{"formula": "gaseous bis(hexafluoroacetylacetonato)palladium (Pd(hfac)2)", "case": "C atom (bonded to H and 2 C; one of 2 alike), in the isolated-molecule limit", "xc": "r²SCAN+rVV10", "C-H bond distance [Å]": 1.08, "C–C bond length [Å]": 1.39}
{"formula": "Si(100)-(2×1):H,OH with one of each on every dimer and all OH along the same edge of the row", "case": "C atom (bonded to H, O and 2 C) of intact adsorbed AlMe2(OiPr), 0.85 nm⁻² coverage", "xc": "r²SCAN+rVV10", "C-H bond distance [Å]": 1.10, "C-O bond distance [Å]": 1.42, "C–C bond length [Å]": 1.52, "height above the topmost non-hydrogen atom of the adsorbate-free surface [Å]": 1.8}